First-principles data

Calculations on the sodium thorium antimonide Na2ThSb2 in #164 with PET-OMat-S (machine-learned potential) yield a V/N of 32.1 Å³/atom.